DFT results

We ran r2SCAN on a neutral Mg vacancy in Sr2MgWO6 [I4/m] (40-atom cell) and found that its average outward movement of the atoms coordinating the defect site is 0.063 angstrom and its displacement d_max of the most displaced host atom is 0.123 angstrom.
We ran PBE+D3(BJ) on a neutral C vacancy in LiCH3S3 [Pna21] (64-atom cell) (remark: doubtful: the result may have an error that comes from the set-up or the analysis) and found that its average outward movement of the atoms coordinating the defect site is -1.014 angstrom.
We ran r2SCAN on a neutral vacancy on the yttrium sublattice (V_Y) in fergusonite YNbO4 (24-atom host supercell) and found that its average outward movement of the atoms coordinating the defect site is 0.175 angstrom and its displacement d_max of the most displaced host atom is 0.342 angstrom.
We ran PBE on a neutral vacancy on the niobium sublattice (V_Nb) in orthorhombic ScNbB2 [Pmn21] (32-atom host supercell) and found that its average outward movement of the atoms coordinating the defect site is 0.023 angstrom and its displacement d_max of the most displaced host atom is 0.177 angstrom.
We ran rev-vdW-DF2 on a neutral vacancy on the tungsten sublattice (V_W) in orthorhombic WMoTe4 [Pmma] (24-atom host supercell) and found that its average outward movement of the atoms coordinating the defect site is -0.074 angstrom and its displacement d_max of the most displaced host atom is 0.112 angstrom.
When a neutral titanium antisite on the lithium site (Ti_Li) in cubic LiTi2S4 [Fd-3m] (28-atom host supercell) is calculated with PBEsol, the average outward movement of the atoms coordinating the defect site is -0.021 angstrom and the displacement d_max of the most displaced host atom is 0.218 angstrom.
When a neutral vacancy on the nitrogen sublattice (V_N) (site 1 of 3) in hexagonal Ta2Nb3N5 [P-6m2] (40-atom host supercell) is calculated with r2SCAN, the average outward movement of the atoms coordinating the defect site is 0.014 angstrom and the displacement d_max of the most displaced host atom is 0.024 angstrom.
When a neutral vacancy on the titanium sublattice (V_Ti) (site 2 of 2) in rhombohedral BaSrTi2O6 [R3m] (30-atom host supercell) is calculated with PBE, the average outward movement of the atoms coordinating the defect site is 0.232 angstrom and the displacement d_max of the most displaced host atom is 0.467 angstrom.
When a neutral vacancy on the tantalum sublattice (V_Ta) in orthorhombic TaRe [Cmmm] (32-atom host supercell) is calculated with LDA, the average outward movement of the atoms coordinating the defect site is -0.049 angstrom and the displacement d_max of the most displaced host atom is 0.080 angstrom.
We ran r2SCAN on a neutral vacancy on the antimony sublattice (V_Sb) (next to 1 Al, 1 Ga and 2 In) in monoclinic In4GaAlSb6 [Pm] (24-atom host supercell) and found that its average outward movement of the atoms coordinating the defect site is -0.092 angstrom and its displacement d_max of the most displaced host atom is 0.655 angstrom.
We ran PBEsol on a neutral vacancy on the hafnium sublattice (v_Hf) in trigonal HfTiVN3 [P3m1] (24-atom host supercell) and found that its average outward movement of the atoms coordinating the defect site is 0.032 angstrom and its displacement d_max of the most displaced host atom is 0.194 angstrom.
When a neutral vacancy on the nitrogen sublattice (V_N) (site 2 of 3) in trigonal ZrTi5N6 [P-3m1] (48-atom host supercell) is calculated with PBEsol, the average outward movement of the atoms coordinating the defect site is 0.074 angstrom and the displacement d_max of the most displaced host atom is 0.075 angstrom.
When a neutral vacancy on the oxygen sublattice (V_O) in anatase HfO2 (30-atom host supercell) is calculated with r2SCAN, the average outward movement of the atoms coordinating the defect site is -0.013 angstrom and the displacement d_max of the most displaced host atom is 0.040 angstrom.
We ran r2SCAN on a neutral vacancy on the oxygen sublattice (V_O) in rhombohedral Al2O3 [R-3] (40-atom host supercell) and found that its average outward movement of the atoms coordinating the defect site is -0.031 angstrom and its displacement d_max of the most displaced host atom is 0.149 angstrom.
We ran PBE on a neutral O vacancy (site 8 of 8) in SiO2 [P1] (24-atom cell) and found that its average outward movement of the atoms coordinating the defect site is -0.153 angstrom and its displacement d_max of the most displaced host atom is 0.270 angstrom.
We ran PBEsol on a neutral vacancy on the barium sublattice (V_Ba) in cubic perovskite BaSnO3 (35-atom host supercell) and found that its average outward movement of the atoms coordinating the defect site is 0.129 angstrom and its displacement d_max of the most displaced host atom is 0.148 angstrom.
When a neutral tellurium antisite on the lead site (Te_Pb) (next to 2 Se and 4 Te) in tetragonal Sn2Pb3Se4Te [I4mm] (30-atom host supercell) is calculated with LDA, the average outward movement of the atoms coordinating the defect site is 0.009 angstrom and the displacement d_max of the most displaced host atom is 0.132 angstrom.
When a neutral vacancy on the oxygen sublattice (v_O) (next to 1 Hf, 1 Ti and 1 V) in orthorhombic HfTi2VO8 [Cmmm] (24-atom host supercell) is calculated with LDA, the average outward movement of the atoms coordinating the defect site is 0.286 angstrom and the displacement d_max of the most displaced host atom is 0.349 angstrom.
When a neutral vacancy on the carbon sublattice (V_C) (site 3 of 3) in orthorhombic TiWTaC3 [Imm2] (30-atom host supercell) is calculated with PBEsol, the average outward movement of the atoms coordinating the defect site is 0.083 angstrom and the displacement d_max of the most displaced host atom is 0.099 angstrom.
When a neutral Si-on-Cr antisite in CrSi2 [P6422] (27-atom cell) is calculated with PBE, the average outward movement of the atoms coordinating the defect site is 0.027 angstrom and the displacement d_max of the most displaced host atom is 0.213 angstrom.
We ran r2SCAN on a neutral Ta vacancy (next to 6 P) in Ta2Nb2AsP3 [Cm] (24-atom cell) and found that its average outward movement of the atoms coordinating the defect site is 0.004 angstrom and its displacement d_max of the most displaced host atom is 0.065 angstrom.
When a neutral vacancy on the silver sublattice (V_Ag) in β-AgMgSb (24-atom host supercell) is calculated with PBE, the average outward movement of the atoms coordinating the defect site is 0.006 angstrom and the displacement d_max of the most displaced host atom is 0.142 angstrom.
We ran rev-vdW-DF2 on a neutral tungsten antisite on the molybdenum site (W_Mo) (site 2 of 2) in orthorhombic NbWMo2S8 [Pmm2] (24-atom host supercell) and found that its average outward movement of the atoms coordinating the defect site is 0.000 angstrom and its displacement d_max of the most displaced host atom is 0.006 angstrom.
When a neutral silver antisite on the gold site (Ag_Au) in rhombohedral AuAg [R-3m] (32-atom host supercell) is calculated with PBE, the average outward movement of the atoms coordinating the defect site is -0.004 angstrom and the displacement d_max of the most displaced host atom is 0.009 angstrom.
We ran PBEsol on a neutral vacancy on the nitrogen sublattice (V_N) (next to 4 Ge) in cubic Ge5SiN8 [F-43m] (28-atom host supercell) and found that its average outward movement of the atoms coordinating the defect site is -0.010 angstrom and its displacement d_max of the most displaced host atom is 0.167 angstrom.
We ran PBEsol on a neutral vanadium antisite on the tantalum site (14-fold site) in monoclinic Ta3V [P2/m] (-0.8% biaxial strain in the (001) plane (cubic {211}), 32-atom supercell) and found that its average outward movement of the atoms coordinating the defect site is -0.032 angstrom and its displacement d_max of the most displaced host atom is 0.064 angstrom.
We ran PBE on a neutral Al vacancy (site 1 of 6) in Al2AsSb [P1] (24-atom cell) and found that its average outward movement of the atoms coordinating the defect site is -0.174 angstrom and its displacement d_max of the most displaced host atom is 0.309 angstrom.
We ran r2SCAN on a neutral vacancy on the oxygen sublattice (V_O) (next to 3 Mg and 1 Zn) in trigonal MgCdZnO3 [P3m1] (36-atom host supercell) and found that its average outward movement of the atoms coordinating the defect site is -0.054 angstrom and its displacement d_max of the most displaced host atom is 0.341 angstrom.
We ran PBEsol on a neutral vacancy on the aluminum sublattice (V_Al) in rhombohedral ScAlN2 [R-3m] (28-atom host supercell) and found that its average outward movement of the atoms coordinating the defect site is 0.152 angstrom and its displacement d_max of the most displaced host atom is 0.160 angstrom.
We ran r2SCAN+D3(BJ) on a neutral Te-on-Pt antisite in PtTe2 [P-3m1] (27-atom cell) and found that its average outward movement of the atoms coordinating the defect site is 0.248 angstrom and its displacement d_max of the most displaced host atom is 0.249 angstrom.
We ran PBE on a neutral vacancy on the silicon sublattice (V_Si) (next to 2 Hf, 6 Si and 2 Ti) in orthorhombic HfTiSi4 [Amm2] (biaxial ε∥ = -2.4%, (010) plane in the ordered lattice's basis, cell size 30 atoms) and found that its average outward movement of the atoms coordinating the defect site is -0.025 angstrom and its displacement d_max of the most displaced host atom is 0.082 angstrom.
We ran PBE on a neutral vacancy on the lead sublattice (V_Pb) (site 2 of 3) in tetragonal Pb6SnSe7 [I4/mmm] (28-atom host supercell) and found that its average outward movement of the atoms coordinating the defect site is 0.040 angstrom and its displacement d_max of the most displaced host atom is 0.318 angstrom.